Calculated properties

Formula	Symmetry	Theory	G-modulus [GPa]	Modulus of elasticity [GPa]
Na$_2$ZnH$_4$ (sodium zinc hydride)	Fddd	PBE	12	31
CaBe$_4$SiAs$_2$	R-3m	r2SCAN+rVV10	66.6	158
ZrSiH	Cmcm	PBE	49	131
beta-Pd$_2$As	-	r2SCAN+rVV10	18	51
TlCrS$_2$ (thallium chromium sulfide)	R3m	r²SCAN	32	82
K4Ta3O8(OH)2	Amm2	r²SCAN	77	191
double perovskite strontium copper tungstate	-	r²SCAN	60	158
intermetallic CsMnAu$_4$Zn$_3$	Cm	r²SCAN	14	38